## triclinic C28H28CdCl2N8 [#2]
r²SCAN+rVV10 results
number of electrons in occupied 4d states per Cd atom: 10
occupied Cd 4d band center relative to the valence band maximum: -5.95 eV
number of electrons in occupied 2p states per C atom: 2.8
occupied C 2p band center relative to the valence band maximum: -4.67 eV
number of electrons in occupied 2p states per N atom: 3.4
occupied N 2p band center relative to the valence band maximum: -4.48 eV

## ZrOs2 [P63/mmc]
r2SCAN results
number of electrons in occupied 4d states per Zr atom: 3.0
normalized first moment of the occupied Zr 4d projected density of states about E_F: -2.67 eV
number of electrons in occupied 5d states per Os atom: 6.9
normalized first moment of the occupied Os 5d projected density of states about E_F: -3.46 eV

## hexagonal zirconium aluminum antimonide Zr6AlSb2 [#189]
r2SCAN results
number of electrons in occupied 4d states per Zr atom: 3.1
normalized first moment of the occupied Zr 4d projected density of states about E_F: -1.56 eV
number of electrons in occupied 3p states per Al atom: 2.4
normalized first moment of the occupied Al 3p projected density of states about E_F: -1.88 eV
number of electrons in occupied 5s states per Sb atom: 1.5
normalized first moment of the occupied Sb 5s projected density of states about E_F: -10.20 eV

## monoclinic K2Cd(SeCN)4·2H2O [#15]
r²SCAN+rVV10 results
number of electrons in occupied 3p states per K atom: 6.0
occupied K 3p band center relative to the valence band maximum: -11.99 eV
number of electrons in occupied 4d states per Cd atom: 10
occupied Cd 4d band center relative to the valence band maximum: -7.70 eV
number of electrons in occupied 2p states per C atom: 2.2
occupied C 2p band center relative to the valence band maximum: -3.82 eV

## monoclinic rubidium thallium indium chloride Rb2TlInCl6 [#14]
r²SCAN+rVV10 results
number of electrons in occupied 4p states per Rb atom: 6.0
occupied Rb 4p band center relative to the valence band maximum: -9.15 eV
number of electrons in occupied 6s states per Tl atom: 1.9
occupied Tl 6s band center relative to the valence band maximum: -2.89 eV
number of electrons in occupied 6p states per Tl atom: 0.8
number of electrons in occupied 5s states per In atom: 0.8

## orthorhombic La-Cu-Zn compound La3CuZn [#63]
r2SCAN results
number of electrons in occupied 3d states per Zn atom: 9.9
normalized first moment of the occupied Zn 3d projected density of states about E_F: -7.25 eV

## triclinic C16H15ClN2OS [#2]
r²SCAN+rVV10 results
number of electrons in occupied 2p states per C atom: 2.7
occupied C 2p band center relative to the valence band maximum: -4.88 eV
number of electrons in occupied 1s states per H atom: 0.6
occupied H 1s band center relative to the valence band maximum: -5.62 eV
number of electrons in occupied 2p states per O atom: 4.6
occupied O 2p band center relative to the valence band maximum: -3.80 eV

## monoclinic C10H20CuN2O6 [#14]
r²SCAN+rVV10 results
number of electrons in occupied 2p states per C atom: 2.6
occupied C 2p band center relative to the valence band maximum: -5.64 eV
number of electrons in occupied 2p states per O atom: 4.7
occupied O 2p band center relative to the valence band maximum: -4.20 eV

## monoclinic thallium yttrium chloride Tl5YCl8 [#5]
r²SCAN+rVV10 results
number of electrons in occupied 6s states per Tl atom: 1.9
occupied Tl 6s band center relative to the valence band maximum: -3.10 eV
number of electrons in occupied 6p states per Tl atom: 0.8
number of electrons in occupied 4d states per Y atom: 1.6
number of electrons in occupied 3p states per Cl atom: 5.4
occupied Cl 3p band center relative to the valence band maximum: -2.00 eV

## orthorhombic YbLa3O4Se3 [#38]
r2SCAN results
number of electrons in occupied 5d states per La atom: 1.3
occupied La 5d band center relative to the valence band maximum: -3.03 eV
number of electrons in occupied 4f states per La atom: 0.2
occupied La 4f band center relative to the valence band maximum: -2.19 eV
number of electrons in occupied 5d states per Yb atom: 1.3
occupied Yb 5d band center relative to the valence band maximum: -3.00 eV

## hexagonal niobium iron boride NbFeB4 [#191]
r2SCAN results
number of electrons in occupied 4d states per Nb atom: 4.1
normalized first moment of the occupied Nb 4d projected density of states about E_F: -4.54 eV
number of electrons in occupied 3d states per Fe atom: 6.7
normalized first moment of the occupied Fe 3d projected density of states about E_F: -2.99 eV
number of electrons in occupied 2p states per B atom: 2.6
normalized first moment of the occupied B 2p projected density of states about E_F: -6.16 eV

## monoclinic lithium indium bromide Li3InBr6 [#15]
r²SCAN+rVV10 results
number of electrons in occupied 5s states per In atom: 0.9
occupied In 5s band center relative to the valence band maximum: -5.40 eV
number of electrons in occupied 5p states per In atom: 1.5
number of electrons in occupied 4p states per Br atom: 5.5
occupied Br 4p band center relative to the valence band maximum: -1.34 eV

## Cr4O(PO4)2 [P21/c]
r²SCAN+U results
number of electrons in occupied 3d states per Cr atom: 4.4
occupied Cr 3d band center relative to the valence band maximum: -1.86 eV
number of electrons in occupied 3p states per P atom: 1.1
occupied P 3p band center relative to the valence band maximum: -8.09 eV
number of electrons in occupied 2p states per O atom: 5.1
occupied O 2p band center relative to the valence band maximum: -5.76 eV

## triclinic PbHCl3 [#2]
r²SCAN+rVV10 results
number of electrons in occupied 6s states per Pb atom: 2.0
occupied Pb 6s band center relative to the valence band maximum: -5.84 eV
number of electrons in occupied 6p states per Pb atom: 1.3
number of electrons in occupied 1s states per H atom: 0.5
occupied H 1s band center relative to the valence band maximum: -5.48 eV
number of electrons in occupied 3p states per Cl atom: 5.4

## tetragonal K2RbOBr [#123]
r²SCAN+rVV10 results
number of electrons in occupied 4p states per Rb atom: 6.0
occupied Rb 4p band center relative to the valence band maximum: -11.57 eV
number of electrons in occupied 3p states per K atom: 6.0
occupied K 3p band center relative to the valence band maximum: -14.32 eV
number of electrons in occupied 2p states per O atom: 5.4
occupied O 2p band center relative to the valence band maximum: -0.66 eV

## rhombohedral barium platinum tin oxide Ba2PtSnO6 [#166]
r2SCAN results
number of electrons in occupied 5p states per Ba atom: 5.9
occupied Ba 5p band center relative to the valence band maximum: -11.46 eV
number of electrons in occupied 5d states per Pt atom: 7.6
occupied Pt 5d band center relative to the valence band maximum: -3.62 eV
number of electrons in occupied 5s states per Sn atom: 0.6
occupied Sn 5s band center relative to the valence band maximum: -7.14 eV

## monoclinic Sn3Te2S [#15]
r²SCAN+rVV10 results
number of electrons in occupied 5s states per Sn atom: 1.9
normalized first moment of the occupied Sn 5s projected density of states about E_F: -6.58 eV
number of electrons in occupied 5p states per Sn atom: 1.9
number of electrons in occupied 5s states per Te atom: 1.8
normalized first moment of the occupied Te 5s projected density of states about E_F: -11.87 eV
number of electrons in occupied 5p states per Te atom: 4.3

## triclinic SnLi4P6O18 [#1]
r2SCAN results
number of electrons in occupied 5s states per Sn atom: 1.8
occupied Sn 5s band center relative to the valence band maximum: -2.86 eV
number of electrons in occupied 5p states per Sn atom: 0.9
occupied Sn 5p band center relative to the valence band maximum: -4.27 eV
number of electrons in occupied 3p states per P atom: 1.2
occupied P 3p band center relative to the valence band maximum: -6.52 eV

## monoclinic tartaric acid (C4H6O6) [#4]
r²SCAN+rVV10 results
number of electrons in occupied 2p states per C atom: 2.1
occupied C 2p band center relative to the valence band maximum: -5.65 eV
number of electrons in occupied 1s states per H atom: 0.5
occupied H 1s band center relative to the valence band maximum: -6.32 eV
number of electrons in occupied 2p states per O atom: 4.6
occupied O 2p band center relative to the valence band maximum: -3.77 eV

## CaHf(BO3)2 [R-3]
r2SCAN results
number of electrons in occupied 5d states per Hf atom: 1.6
occupied Hf 5d band center relative to the valence band maximum: -3.53 eV
number of electrons in occupied 2p states per B atom: 1.0
occupied B 2p band center relative to the valence band maximum: -4.28 eV
number of electrons in occupied 2p states per O atom: 5.0
occupied O 2p band center relative to the valence band maximum: -2.54 eV

## triclinic C18H32Cl2N12O4Zn [#2]
r²SCAN+rVV10 results
number of electrons in occupied 2p states per N atom: 3.6
occupied N 2p band center relative to the valence band maximum: -4.96 eV
number of electrons in occupied 1s states per H atom: 0.6
occupied H 1s band center relative to the valence band maximum: -6.78 eV
number of electrons in occupied 3p states per Cl atom: 5.7
occupied Cl 3p band center relative to the valence band maximum: -1.02 eV

## triclinic Rb2In2Te6O16 [#2]
r2SCAN results
number of electrons in occupied 4p states per Rb atom: 6.0
occupied Rb 4p band center relative to the valence band maximum: -8.56 eV
number of electrons in occupied 5s states per In atom: 0.5
occupied In 5s band center relative to the valence band maximum: -5.24 eV
number of electrons in occupied 5p states per In atom: 0.7
occupied In 5p band center relative to the valence band maximum: -3.73 eV

## K4Ce3MnSe8 [R-3m]
r²SCAN+rVV10 results
number of electrons in occupied 3p states per K atom: 6.0
normalized first moment of the occupied K 3p projected density of states about E_F: -13.89 eV
number of electrons in occupied 5d states per Ce atom: 1.9
number of electrons in occupied 4f states per Ce atom: 1.2
normalized first moment of the occupied Ce 4f projected density of states about E_F: -0.49 eV
number of electrons in occupied 3d states per Mn atom: 5.3

## orthorhombic Mn-Co-In compound Mn2CoIn [#44]
r2SCAN results
number of electrons in occupied 3d states per Mn atom: 5.6
normalized first moment of the occupied Mn 3d projected density of states about E_F: -2.99 eV
number of electrons in occupied 3d states per Co atom: 7.8
normalized first moment of the occupied Co 3d projected density of states about E_F: -2.24 eV
number of electrons in occupied 5s states per In atom: 1.3
normalized first moment of the occupied In 5s projected density of states about E_F: -6.69 eV

## trigonal strontium lanthanum fluoride Sr2LaF7 [#156]
r2SCAN results
number of electrons in occupied 5d states per La atom: 0.9
occupied La 5d band center relative to the valence band maximum: -2.78 eV
number of electrons in occupied 4f states per La atom: 0.2
occupied La 4f band center relative to the valence band maximum: -2.00 eV
number of electrons in occupied 2p states per F atom: 5.7
occupied F 2p band center relative to the valence band maximum: -1.59 eV

## HfTi2NbC4 [P2/m]
r2SCAN results
number of electrons in occupied 5d states per Hf atom: 2.9
number of electrons in occupied 3d states per Ti atom: 2.7
normalized first moment of the occupied Ti 3d projected density of states about E_F: -3.44 eV
number of electrons in occupied 4d states per Nb atom: 3.8
number of electrons in occupied 2p states per C atom: 3.3
normalized first moment of the occupied C 2p projected density of states about E_F: -3.60 eV

## orthorhombic cesium lithium neptunium oxide CsLiNpO3 [#63]
r²SCAN+U results
number of electrons in occupied 5p states per Cs atom: 5.9
occupied Cs 5p band center relative to the valence band maximum: -8.87 eV
number of electrons in occupied 6d states per Np atom: 1.5
occupied Np 6d band center relative to the valence band maximum: -3.88 eV
number of electrons in occupied 5f states per Np atom: 3.8
occupied Np 5f band center relative to the valence band maximum: -1.11 eV

## Ba2PaScAs4 [P2/m]
r²SCAN+rVV10 results
number of electrons in occupied 4s states per As atom: 1.6
occupied As 4s band center relative to the valence band maximum: -9.67 eV
number of electrons in occupied 4p states per As atom: 4.2
occupied As 4p band center relative to the valence band maximum: -1.73 eV

## triclinic C15H17FN2O2 [#2]
r²SCAN+rVV10 results
number of electrons in occupied 2p states per N atom: 3.2
occupied N 2p band center relative to the valence band maximum: -5.31 eV
number of electrons in occupied 2p states per F atom: 5.2
occupied F 2p band center relative to the valence band maximum: -6.47 eV

## LaRuSn [Pnma]
r2SCAN results
number of electrons in occupied 5d states per La atom: 2.2
normalized first moment of the occupied La 5d projected density of states about E_F: -2.15 eV
number of electrons in occupied 4f states per La atom: 0.2
normalized first moment of the occupied La 4f projected density of states about E_F: -1.48 eV
number of electrons in occupied 4d states per Ru atom: 7.5
normalized first moment of the occupied Ru 4d projected density of states about E_F: -1.82 eV

## triclinic C19H14IN [#2]
r²SCAN+rVV10 results
number of electrons in occupied 5p states per I atom: 4.9
occupied I 5p band center relative to the valence band maximum: -2.53 eV

## monoclinic Fr2GeOS2 [#12]
r²SCAN+rVV10 results
number of electrons in occupied 3p states per S atom: 4.9
occupied S 3p band center relative to the valence band maximum: -1.02 eV